DFT results

tetragonal FeIr3 (P4/mmm) was studied in PBEsol+SOC, where its DOS within ~0.4 eV of EF equals 1.093 states/eV per atom, its max. atomic spin moment ms equals 2.245 Bohr magnetons and its magnitude of the largest atomic orbital magnetic moment equals 0.104 Bohr magnetons.